Simulation summary

Q: What does r2SCAN molecular dynamics give for the recoil ejection of SiHCl2 from the surface of Si(110), with one H on each top Si atom, then modified (added HCl: 3.2 per nm²) (kick along the outward normal to the group SiHCl2 as a whole, which has 1 Si-Si bond to the surface and whose Si lies 1.43 Å below the highest atom, 1.25 nm² cell at 0 K, one trajectory after a recoil of 5.125 eV)?
A: The max. SiHCl2 restoring force is 2.10 eV/Å, the upward displacement of the SiHCl2 at maximum restoring force is 0.870 Å, the off-normal angle of the SiHCl2 trajectory as it gets clear of the surface is 40 °, the in-plane translational energy of SiHCl2 on leaving the surface is 0.14 eV, the internal (rotational + vibrational) kinetic energy of the ejected SiHCl2 as it comes clear is 0.19 eV and the slab kinetic energy as SiHCl2 clears the surface is 0.78 eV.